DFT results

SiH₃(NiPr₂) adsorbed on TiN(111) whose next N layer is made up entirely of O, with one H per three O, attached to O, molecular adsorption, coverage 1.08 nm⁻² | r2SCAN+rVV10 (remark: not checked against measurements; an idealized termination) | Ead (negative values indicate attraction to the surface) -0.97 eV